formula & symmetry & theory & result \\
\hline
Lu$_2$Ba$_3$O$_5$I$_2$ & I4/mmm & DD-r2SCANH with spin-orbit coupling & smallest vertical gap relative to the band gap E$_g$, both from DD-r2SCANH 0.01 eV \\
NaTi2(PO4)3 & R-3c & HSE06 & calculated direct band gap 4.32 eV \\